| crystal | space group | system | functional | remark | result |
|---|---|---|---|---|---|
| HfSiO4 | I41/amd | P on Si's site next to Si on Hf's site, charge -1 | r²SCAN | such values missed their lab check; the frozen core may make Si's shifts 10 to 20% too large | Si 2p EB(defective) − EB(pristine) in the initial-state picture for an atom 2.0 Å from the defect centre -1.62 eV; Si 2p EB(defective) − EB(pristine) in the initial-state picture for an atom 2.8 Å from the defect centre -0.77 eV; Si 2p EB(defective) − EB(pristine) in the initial-state picture for an atom 4.0 Å from the defect centre -0.42 eV; Si 2p EB(defective) − EB(pristine) in the initial-state picture for an atom 4.4 Å from the defect centre -0.79 eV |
| zircon (ZrSiO4) | - | nitrogen–vacancy defect pair (NO–VO), q = -1 | r²SCAN | such values missed their lab check | Si 2p EB(defective) − EB(pristine) in the initial-state picture for an atom 2.5 Å from the defect centre -0.81 eV; initial-state O 1s core-level binding-energy shift relative to the perfect crystal, averaged over 4 atoms 2.7 Å from the defect center -0.33 eV; Si 2p EB(defective) − EB(pristine) in the initial-state picture for an atom 2.8 Å from the defect centre -0.72 eV; O 1s EB(defective) − EB(pristine) in the initial-state picture for an atom 3.0 Å from the defect centre -0.46 eV; O 1s EB(defective) − EB(pristine) in the initial-state picture for an atom 3.2 Å from the defect centre -0.47 eV; initial-state O 1s core-level binding-energy shift relative to the perfect crystal, averaged over 2 atoms 3.3 Å from the defect center -0.26 eV |
| 4H-SiC | - | arsenic–beryllium defect pair (AsSi–BeSi), 4H polytype, -1 charge state, Si site with 4 C neighbors at 1.89–1.90 Å | r²SCAN | such values missed their lab check | Si 2p EB(defective) − EB(pristine) in the initial-state picture for an atom 3.4 Å from the defect centre -0.62 eV; initial-state Si 2p core-level binding-energy shift relative to the perfect crystal, averaged over 4 atoms 4.0 Å from the defect center -0.63 eV; Si 2p EB(defective) − EB(pristine) in the initial-state picture for an atom 4.5 Å from the defect centre -0.63 eV |